{"compound": "CaIn2Ir4Ge4", "space_group": "I-42m", "system": "(100)-oriented surface, 10.3 Å slab", "method": "HSE06 hybrid DFT", "remark": "doubtful: this k-mesh is coarse for a metal", "workfunction [eV]": 4.51}
{"compound": "Zr2NiSi2", "space_group": "C2/m", "system": "(010) surface, 3.9 Å film", "method": "DFT-LDA", "workfunction [eV]": 4.44}
{"compound": "ZrS", "space_group": "P4/nmm", "system": "(100) surface, 8.9 Å film", "method": "HSE03", "workfunction [eV]": 3.15}
{"compound": "Ti5Sn", "system": "(100) film, about 8 Å thick, with Nb for the outermost Ti", "method": "HSE06 hybrid DFT", "workfunction [eV]": 4.58}
{"compound": "Ag6ZnSn2", "space_group": "Immm", "system": "(110) surface, 11.4 Å film", "method": "r2SCAN meta-GGA", "workfunction [eV]": 4.48}
{"compound": "YIrSi", "space_group": "Pnma", "system": "(010)-oriented surface, 8.4 Å slab", "method": "GGA-PBEsol", "workfunction [eV]": 3.80}
{"compound": "TaW4", "space_group": "I4/m", "system": "(100)-oriented surface, 14.2 Å slab", "method": "HSE06 hybrid DFT", "workfunction [eV]": 4.39}
{"compound": "TaPt", "system": "(110) film, about 9 Å thick ({11-22} on the underlying hexagonal axes), with Cu for the outermost Pt", "method": "GGA-PBEsol", "workfunction [eV]": 4.43}
{"compound": "LaNi4Si2", "space_group": "I4/mcm", "system": "(101) surface, 5.1 Å film", "method": "HSE06 hybrid DFT", "workfunction [eV]": 3.36}
{"compound": "Y2CuGa", "system": "(110) film, about 7 Å thick", "method": "GGA-PBEsol", "workfunction [eV]": 3.69}
{"compound": "ScZrGe", "space_group": "P4/nmm", "system": "(001)-oriented surface, 15.0 Å slab", "method": "rev-vdW-DF2", "workfunction [eV]": 3.38}
{"compound": "NpPd2Ge2", "space_group": "I4/mmm", "system": "(100)-oriented surface, 4.1 Å slab", "method": "HISS", "workfunction [eV]": 4.37}
{"compound": "Co3Al4", "space_group": "R3m", "system": "(11-20)-oriented surface, 6.8 Å slab", "method": "HISS", "remark": "doubtful", "workfunction [eV]": 4.19}
{"compound": "In3Ga2Sn2", "space_group": "C2/m", "system": "(100) surface, 5.1 Å film", "method": "GGA-PBEsol", "workfunction [eV]": 4.22}
{"compound": "PrCrO4", "space_group": "I4_1/amd", "system": "(110)-oriented surface, 5.1 Å slab", "method": "SOGGA", "workfunction [eV]": 4.55}
{"compound": "Sc4AsS3", "space_group": "I4/mmm", "system": "(100)-oriented surface, 10.4 Å slab", "method": "r²SCAN+D3(BJ)-ATM", "workfunction [eV]": 2.96}
{"compound": "Sc2AuGa3", "space_group": "P3m1", "system": "(11-20)-oriented surface, 8.6 Å slab", "method": "HSE06 hybrid DFT", "workfunction [eV]": 4.30}
{"compound": "Ni2CuAl", "space_group": "Pmmm", "system": "(110)-oriented surface, 10.3 Å slab", "method": "r2SCAN meta-GGA", "workfunction [eV]": 4.91}
{"compound": "MgAgF4", "space_group": "P21/c", "system": "(001) surface, 5.4 Å film", "method": "DFT-LDA", "workfunction [eV]": 7.20}
{"compound": "ZrAu2Ga", "system": "(110)-cut slab, thickness ≈ 9 Å, Ag substituted for the outermost Au", "method": "GGA-PBEsol", "workfunction [eV]": 4.43}
{"compound": "NiAuSnBi", "space_group": "P3m1", "system": "(11-20)-oriented surface, 6.3 Å slab", "method": "r2SCAN meta-GGA", "workfunction [eV]": 4.49}
{"compound": "TiWO3", "space_group": "C2/m", "system": "(001)-oriented surface, 13.3 Å slab", "method": "DFT-LDA", "workfunction [eV]": 3.28}
{"compound": "LaPdIn", "space_group": "P-62m", "system": "(10-10) surface, 19.7 Å film", "method": "r²SCAN+SOC", "workfunction [eV]": 2.76}
{"compound": "Hf4C2AsTe", "space_group": "P-6m2", "system": "(11-20)-oriented surface, 6.9 Å slab", "method": "rev-vdW-DF2", "workfunction [eV]": 4.20}
{"compound": "Mg3Pd", "system": "(11-20)-cut slab, thickness ≈ 12 Å, Cd substituted for the outermost Mg", "method": "rev-vdW-DF2", "workfunction [eV]": 4.31}
{"compound": "Hf2VC3", "space_group": "I4/mmm", "system": "(110)-oriented surface, 9.0 Å slab", "method": "r²SCAN+SOC", "workfunction [eV]": 3.72}
{"compound": "Mg5LaY2", "space_group": "I4/mmm", "system": "(100) surface, 7.9 Å film", "method": "HISS", "workfunction [eV]": 3.54}
{"compound": "LiO2", "space_group": "Pbca", "system": "(100)-oriented surface, 7.7 Å slab", "method": "GGA-PBEsol", "workfunction [eV]": 5.36}
{"compound": "TiGa2", "system": "(001)-cut slab, thickness ≈ 12 Å, In substituted for the outermost Ga", "method": "HSE06 hybrid DFT", "workfunction [eV]": 3.89}
{"compound": "ScS", "space_group": "P6_3/mmc", "system": "(10-10)-oriented surface, 12.3 Å slab", "method": "r2SCAN meta-GGA", "workfunction [eV]": 3.58}
{"compound": "Ti3Pd3Ge2Si", "space_group": "P-62m", "system": "(10-10)-oriented surface, 11.3 Å slab", "method": "r²SCAN+D3(BJ)+SOC", "workfunction [eV]": 3.71}
{"compound": "MgLa2", "space_group": "Cmcm", "system": "(001) surface, 11.4 Å film", "method": "GGA-PBEsol", "remark": "doubtful: the cells may differ in a second way, such as a distortion that only some of them made, so their differences needn't come from the stated change", "workfunction [eV]": 3.28}